First-principles data

Q: What does HSE12s give for NaHgSbTe4 in I-4?
A: The calculated smallest direct gap is 1.621 eV, the shear modulus (Hill average) is 3.61 GPa, the Young's modulus (Hill average) is 9.81 GPa, the elastic constant C11 is 17.93 GPa, the elastic constant C12 is 7.01 GPa and the elastic constant C13 is 9.95 GPa.

Q: What does GGA-PBEsol give for LaLuCu2O2Te2 in P4mm?
A: The elastic constant C13 is 56.72 GPa, the elastic constant C33 is 96.66 GPa, the elastic constant C44 is 8.46 GPa and the Poisson's ratio (Hill average) is 0.373.

Q: What does r²SCAN give for Ti4AgAl3 in I4/mmm?
A: The density is 4.880 g/cm³, the mean distance to the nearest neighbour is 2.777 Å, the lattice constant a is 3.928 Å, the lattice constant c is 16.78 Å and the mean distance from the Ti site to its 8 nearest neighbours is 2.793 Å.

Q: What does PET-OMAD-S (machine-learned potential) give for Ge8SSe6Te in Cmmm?
A: The formation energy is -0.2 eV/atom.

Task: estimate the r2SCAN+SOC result for Nb7Au in P4/mmm (at 8 GPa).
Answer: volume 17 Å³/atom

Task: estimate the GGA-PBEsol result for CdSiF6 in R-3 ((10-10) plane strained biaxially by +2%) (remark: without LO-TO splitting).
Answer: highest zone-center phonon frequency 687 cm-1

Task: estimate the r²SCAN result for thorium nitride bromide in P4/nmm (under biaxial strain of -1.5% in the (001) plane, other dimensions fixed).
Answer: energy relative to the unstrained cell 6.961 meV/atom and mean in-plane stress, positive in tension -3.416 GPa

Q: What does r²SCAN give for CsErS2 in R-3m ((0001) plane strained biaxially by -1.2%)?
A: The largest spin moment on one atom is 2.799 μB.

Q: What does MACE-MPA-0 (machine-learned potential) give for In3BN4 in P-43m?
A: The lowest optical phonon at the zone centre (negative if imaginary) is 113.8 cm⁻¹.

Task: estimate the SevenNet-0 (machine-learned potential) result for IrNiSn4 in P4/mmm.
Answer: elastic constant C44 13.06 GPa, Poisson's ratio (Hill average) 0.414, longitudinal speed of sound in a polycrystal 3.508 km/s, transverse speed of sound in a polycrystal 1.342 km/s and elastic Debye temperature 162.7 K

Q: What does optB86b-vdW give for NiCuAl in Imma (in the TiCuAl lattice)?
A: The density of states within about 0.2 eV of the Fermi level is 0.519 states/eV per atom.

Q: What does AM05 give for PtCu2Al2 in P3m1?
A: The volume is 15 Å³/atom.

Task: estimate the PBEsol+SOC result for CoNiSi2 in P4mm.
Answer: density of states within about 0.2 eV of the Fermi level 0.535 states/eV per atom

Q: What does AM05 give for AgCoZnGa in F-43m (in the IrCoZnGa lattice)?
A: The net magnetic moment is 0.1 μB/atom.

Task: estimate the HSE result for PtNiCuAl3 in P3m1 (+2.4% uniaxial strain along [1-100]) (remark: doubtful).
Answer: energy relative to the unstrained cell 3.605 meV/atom

Q: What does GGA-PBEsol give for BeCdSe2 in C2?
A: The highest zone-centre vibration of the computed cell is 490.4 cm⁻¹.